First-principles data

Q: What does ωB97M-V/SMD//B3LYP-D4 give for the third transition state in the aqueous cleavage of the Mo-O bond of MoO2(OH)-OMoO2OH (a cluster model of MoO3) by HO2⁻ (keeping its O-O bond) (3 further explicit waters, etchant at 1 mol/L, a path on which the metal first binds the new group; at this point: Mo-O breaks)?
A: The Wiberg bond index of the Mo–O bond to the leaving group is 0.06.